DFT results

According to r2SCAN meta-GGA, antimony substituting for sulfur (site 3 of 4) in trigonal Zn8S4Se3Te (P3m1) (1 out of 12) has a cell length a of 3.961 angstrom, a length of lattice vector c of 26.10 angstrom, a mean dopant–neighbour distance over the 4 closest atoms of 2.567 angstrom and an atomic volume change ΔΩ/Ω_0 of 1.649 %. At the SCAN+rVV10 level, monoclinic NiC4N2H8O4 (C2/m) shows a largest local spin magnetic moment μ_spin of 1.669 Bohr magnetons. At the TASK level, an atomically thin sheet of monoclinic W2S3Te (P2/m) (2L) shows an E_vac − E_CBM of 4.2 eV. According to EAM (force field), hexagonal close-packed aluminium (10-11) (10.9 Å thick film) has a surface energy σ of 0.9 J m-2. In experiments on Al (Fm-3m), the mean surface energy is 1.08 J/m² (polycrystal). At the r2SCAN meta-GGA level, hexagonal Ag3Te (0001) (P6_3/mmc) (9.5 Å thick film) shows a mean nearest-neighbor separation of 2.891 angstrom, an extent of the slab's atomic coordinates along the surface normal of 7.040 angstrom and a smallest interatomic separation of 2.832 angstrom. According to OFR2, a neutral hafnium self-interstitial in triclinic RhIr5Hf6 (P-1) (24-site supercell) has a DOS near E_F (about ±0.4 eV) of 0.508 states/eV per atom. At the HSE06 hybrid DFT level, the (100) surface of LaPdNiSb2 (P4/nmm) (6.8 Å film) (remark: doubtful) shows a DOS near E_F (about ±0.2 eV) of 0.355 states/eV per atom. According to r2SCAN meta-GGA, a neutral antimony self-interstitial in tetragonal ScCaSb (P4/nmm) (24-site supercell) has a maximum host-atom displacement of 1.321 angstrom. According to BEEF-vdW, Y2CuAl3 (P3m1) (remark: doubtful: it includes the strain energy of another functional's geometry) has a formation energy from the elements of -0.4 eV/atom. At the rev-vdW-DF2 level, CaMg4Au2 (P42/mnm) shows a DOS near E_F (about ±0.4 eV) of 0.413 states/eV per atom. At the HSE06 hybrid DFT level, a neutral oxygen interstitial in triclinic Al3In3P4Sb2 (P1) (24-site supercell) shows a theoretical widest DOS gap near the Fermi level E_F of 0.813 eV and a theoretical HOMO-LUMO gap of 0.813 eV. At the r2SCAN+SOC level, a neutral vacant palladium site in tetragonal AgPdZr4 (P4/mmm) (vs. pure elements, 24 atoms/cell) (remark: doubtful: it includes the strain energy of another functional's geometry) shows a formation enthalpy of 2.3 eV. According to DFT (PBEsol), Sc6AlN7 (C2/m) has a bulk elastic modulus of 216 GPa. At the r2SCAN meta-GGA level, a neutral sulfur self-interstitial in trigonal MoZrS4 (P-3m1) (48-site supercell) (remark: doubtful: the cells may differ in a second way, such as a distortion that only some of them made, so their differences needn't come from the stated change) shows a DOS near E_F (about ±0.4 eV) of 0.270 states/eV per atom. At the r2SCAN meta-GGA level, monoclinic GaZnFe4 (110) (C2/m) (10.5 Å thick film) shows a mean nearest-neighbor separation of 2.427 angstrom, an extent of the slab's atomic coordinates along the surface normal of 9.177 angstrom and a smallest interatomic separation of 2.347 angstrom. At the r2SCAN+SOC level, tetragonal CuPtZr4 (I422) (remark: doubtful: it includes the strain energy of another functional's geometry) shows a formation energy from the elements of -0.5 eV/atom.